Simulation summary

Mg2In3Bi2 (C2/m) was studied in r2SCAN+rVV10, where its nearest neighbours (Mg–Bi) equals 3.03 Å and its nearest neighbours (Mg–In) equals 3.04 Å. RbK2Np3S8 (Cm) was studied in r2SCAN+rVV10, where its formation energy equals -1.62 eV/atom. Sc2MgPd (P4/mmm) was studied in r²SCAN, where its permittivity at 633 nm (ε1) equals -3.2 and its permittivity at 633 nm (ε2) equals 14. Pd15PtZn4 (P4/mmm) was studied in r²SCAN, where its absorption of a small sphere in water (400 to 700 nm) equals 17 μm²/μm³ and its absorption of a small sphere in water (700 to 1350 nm) equals 3.6 μm²/μm³. Ag2PO4 (P-1) was studied in r²SCAN, where its nearest neighbours (P–O) equals 1.51 Å and its nearest neighbours (Ag–O) equals 2.11 Å. HgFe2Cl8 (C2/m) was studied in HSE06, where its sizes of the largest moments within atomic spheres (Fe) equals 3.90 μB and its sizes of the largest moments within atomic spheres (Cl) equals 0.19 μB. Within r²SCAN, MnRh5Zn4 (P4/mmm) is found to have a net magnetic moment of 0.00 μB/atom. Within r²SCAN, RaLa2H8 (Immm) is found to have a volume of 13.5 Å³/atom. Within r2SCAN+U, CoO (R-3m) is found to have an electron mass (in the ab plane) of 1.5 m_e and an electron mass (along c) of 2.4 m_e. Li6CuCl8 (I4/mmm) was studied in r2SCAN+U, where its Neel temperature equals 5.1 K, its mean field temperature equals 11 K, its Curie Weiss temperature equals -7.9 K, its magnon bandwidth equals 6.6 meV, its fastest magnon speed equals 4.4 km/s and its slowest magnon speed equals 0.16 km/s. ScTiSi (P-62m) was studied in r²SCAN, where its calculated band gap equals 0.00 eV. Within r2SCAN+rVV10, C5H4NO3PSn (P21/c) is found to have a field gradient Vzz (N) of -8.04 ×10²¹ V/m², a field gradient's asymmetry (N) of 0.29, a quadrupole coupling size (N) of 3.98 MHz, a highest NQR line (N) of 3.27 MHz, a field gradient Vzz (Sn) of -23.8 ×10²¹ V/m² and a field gradient's asymmetry (Sn) of 0.08. BaReH9 (P63/mmc) was studied in r²SCAN, where its mean Bader charge (Ba) equals 1.60 e, its mean Bader charge (Re) equals 1.28 e and its mean Bader charge (H) equals -0.32 e. Within r²SCAN, TaNbPt2 (Cmmm) is found to have a shear modulus of 127 GPa, a Young's modulus of 327 GPa, a Poisson ratio of 0.29, a density of 17.1 g/cm³, a hydrostatic bulk modulus of 258 GPa and a universal anisotropy index of 1.1. Within r²SCAN, Ba2Ga5Ge3 (P-4m2) is found to have a unscreened plasma energy of free electrons of 4.79 eV, a least unscreened plasma energy over polarisations of 1.06 eV, a lowest plasmon of 12.31 eV, a sunlight absorbed by an opaque piece of 37 %, a daylight through a 10 nm film of 16 % and a width of hyperbolic range of 0.02 eV. Within r²SCAN, Ti4VAu3 (P4/mmm) is found to have a formation energy of -0.34 eV/atom. Within r²SCAN, Sr2YRh4Sb3 (P-4m2) is found to have a mean Bader basin volume (Sr) of 18.8 Å³, a mean Bader basin volume (Y) of 15.8 Å³, a mean Bader basin volume (Rh) of 23.7 Å³ and a mean Bader basin volume (Sb) of 25.4 Å³. Within r²SCAN, La4MgIn3 (I4/mmm) is found to have a states at the Fermi level of 0.86 per eV per atom. Within r²SCAN, Sc3Cu4Si2 (P-62m) is found to have a unscreened plasma energy of free electrons of 4.04 eV, a least unscreened plasma energy over polarisations of 3.43 eV, a lowest plasmon of 15.20 eV, a sunlight absorbed by an opaque piece of 46 %, a daylight through a 10 nm film of 23 % and a width of hyperbolic range of 0.00 eV. Within r2SCAN+U, Mn3Fe4V6O24 (P-1) is found to have a hole mass (at 12° from [101]) of 8.8 m_e and a hole mass (at 12° from the normal to the ac plane) of 23 m_e. Within r²SCAN, TiWAl6 (P4/mmm) is found to have a formation energy of -0.32 eV/atom. Within r²SCAN, La2NiPdGe2 (P-6m2) is found to have a states at the Fermi level per eV per atom of its element (La 5d) of 0.69, a states at the Fermi level per eV per atom of its element (La 4f) of 0.12, a states at the Fermi level per eV per atom of its element (Ni 3d) of 1.34, a states at the Fermi level per eV per atom of its element (Pd 4d) of 0.48, a states at the Fermi level per eV per atom of its element (Ge 4s) of 0.024 and a states at the Fermi level per eV per atom of its element (Ge 4p) of 1.25. Ba3Ag4Sn2 (C2/m) was studied in r²SCAN, where its field gradient Vzz (Sn) equals -14.0 ×10²¹ V/m² and its field gradient's asymmetry (Sn) equals 0.54. Within HSE06, laitakarite (Bi4Se2S) is found to have a calculated band gap with spin-orbit coupling of 0.00 eV. Nb4Ge2C (Pbam) was studied in r²SCAN, where its formation energy equals -0.52 eV/atom. Within r²SCAN, BaIrIn5 (P4/mmm) is found to have a mean Bader basin volume (Ba) of 25.1 Å³, a mean Bader basin volume (Ir) of 26.2 Å³ and a mean Bader basin volume (In) of 26.0 Å³. HoErCF2 (P3m1) was studied in r²SCAN (remark: 4f levels left out), where its energy above hull equals 0.0 meV/atom and its density equals 8.96 g/cm³. Within r²SCAN, CsCd2 (Imma) is found to have a reflectance (450 nm) of 56 %, a reflectance (550 nm) of 49 %, a reflectance (633 nm) of 44 % and a reflectance (650 nm) of 43 %. Within r2SCAN+U, Bi2NiRhO8 (P2/m) is found to have a mean Bader charge (Bi) of 2.57 e, a mean Bader charge (Ni) of 1.42 e, a mean Bader charge (Rh) of 1.74 e and a mean Bader charge (O) of -1.04 e. Within r2SCAN+U+rVV10, NpVI6 (P-31m) is found to have a volume of 40.2 Å³/atom. Ag2BeSnS4 (I-42m) was studied in r²SCAN, where its band centre from the valence band top (filled shells, S 3p) equals -3.31 eV. Within r2SCAN+rVV10 shifted to the HSE06 gap, BiInS (C2/m) is found to have a refractive index at long wavelengths of 3.26, an electronic permittivity of 10.6, a refractive index at 589 nm of 3.78, a birefringence at long wavelengths of 0.307, a birefringence at 589 nm of 0.390 and an onset of direct absorption at 1 per μm of 1.03 eV.